Simulation summary

crystal	space group	case	method	remark	result	measured
Ba3Nb8HO13	Cmmm	double counting: following, kelvin: 600	r2SCAN+DMFT at 600 K, paramagnetic	-	paramagnet's gap by DMFT 0.0 eV; mass enhancement by DMFT 1.12; electronic heat capacity coefficient γ by DMFT, per formula unit 11.5 mJ/(mol K²); paramagnet's largest lasting local moment along one axis by DMFT 0.10 μB; largest instantaneous local moment along one axis by DMFT 1.52 μB	-
BaNiSi	P2_13	-	DFT (r2SCAN)	-	density 5.50 g/cm³; energy above competing phases 25 meV/atom; cohesive energy 4.30 eV/atom; states at Fermi level 0.23 per eV per atom	-
Sb3AsTe6	P2_1/m	-	G0W0 with spin-orbit coupling	-	theoretical band gap 0.28 eV	-
trisilicon tetranitride (Si3N4)	R3	-	DFT (r2SCAN)	-	bulk modulus 175 GPa	Si3N4 (β, P63/m): bulk modulus 234 GPa
ZnTe2	P-42_1m	-	hybrid DFT (HSE06)	-	theoretical least direct gap 1.86 eV	-
AlSn3I5Cl4	P-3	-	DFT (r2SCAN)	-	net moment 0.00 μB/atom	-
Cs7Mo3O13(1 0 -3) surface	P-1	on: anion	r2SCAN+U	-	adsorption energy of H on an anion -2.68 eV	-
NbPd2	Immm	-	DFT (r2SCAN)	-	mean energy of a set of vacancies 2.02 eV	-
Cu12Hg5BeIn12S30	Cm	-	r2SCANh	-	theoretical band gap 0.75 eV	-
CaO2	C2/c	-	DFT (r2SCAN)	-	energy of formation -2.16 eV/atom	CaO2 (tetragonal, I4/mmm): formation enthalpy -659 kJ/mol, or -2.28 eV/atom
KV2Mo2O8(AsO4)	P2_12_12_1	-	hybrid DFT (HSE06)	-	theoretical least direct gap 2.59 eV; theoretical band gap with spin-orbit coupling 2.57 eV	-
ScHfZr3C4Sb	P6_3mc	-	DFT (r2SCAN)	-	bulk modulus 168 GPa	-
Rb2Cl	P-3m1	-	r2SCAN+rVV10	-	energy of formation -1.46 eV/atom	-
orthorhombic zinc tin nitride	Pna2_1	-	DFT (r2SCAN)	-	energy of formation -0.08 eV/atom	-
Y8P3S4	C2/m	-	DFT (r2SCAN)	-	density 4.49 g/cm³; energy above competing phases 17 meV/atom; cohesive energy 5.67 eV/atom; states at Fermi level 0.36 per eV per atom	-
Mg9Sb2PN3	P4/mmm	-	DFT (r2SCAN)	-	density 3.77 g/cm³; energy above competing phases 12 meV/atom; cohesive energy 3.34 eV/atom	-
Ba2LaReO6(1 1 2) surface	C2/m	-	DFT (r2SCAN)	on (112), nearest to La and O	energy of H2's fragments side by side in r2SCAN -0.39 eV	-
Rb2Nb40Sb11Se4I2	Imm2	-	r2SCAN+rVV10	-	volume 21.0 Å³/atom	-
NaTl11Pa4F32	Amm2	-	PBE0	-	energy of formation -3.02 eV/atom	-
ThNiIrGa2	P4/nmm	-	DFT (r2SCAN)	-	bulk modulus 147 GPa	-
Ba4IrPb12	Im-3m	-	DFT (PBEsol)	-	energy of formation -0.34 eV/atom	-
bismuth sulphide (Bi2S3)	R-3m	-	DFT (r2SCAN)	-	net moment 0.00 μB/atom	-
Ti6V7C12	R-3	interstitial H atom (H_i)	DFT (r2SCAN)	-	binding energy of one added H atom 0.54 eV; volume that one added H atom takes up 0.4 Å³; change of the cell's net moment with one H atom added 0.00 μB	-
pyrite-type GeN2	-	-	DFT (r2SCAN)	-	density 6.53 g/cm³; energy above competing phases 325 meV/atom; cohesive energy 4.29 eV/atom	-
Na2YIr4Si4	I4/mmm	-	DFT (r2SCAN)	-	density 8.63 g/cm³; energy above competing phases 41 meV/atom; cohesive energy 5.66 eV/atom; states at Fermi level 0.44 per eV per atom	-
L12 NiPd3	-	-	DFT (r2SCAN)	-	largest atomic moment 1.05 μB; magnetisation 0.42 T; size of the spin polarisation at Fermi level 71 %; lead of parallel spins over the best other order 77 meV per magnetic atom	-
HfTi2O6	C2/m	-	hybrid DFT (HSE06)	-	theoretical band gap 4.50 eV	-
ZnO	F-43m	(110) surface	r2SCAN+rVV10	-	semilocal electron affinity 5.08 eV; semilocal ionisation energy 6.16 eV	ZnO (P63mc): electron affinity 4.3 eV (quoted as conduction band energy), ionisation energy 8 eV (approximate)
Hf5Pt2In4(1 0 1) surface	Pnma	-	DFT (r2SCAN)	-	surface energy 1.69 J/m2	-
ThPt3	R-3m	-	DFT (r2SCAN)	-	shear modulus 66 GPa; Young's modulus 179 GPa	-
KMnS2	P-1	-	r2SCANh	-	net moment 0.00 μB/atom	-
dilithium imide (Li2NH)	Pnma	-	hybrid DFT (HSE06)	-	net moment 0.00 μB/atom	-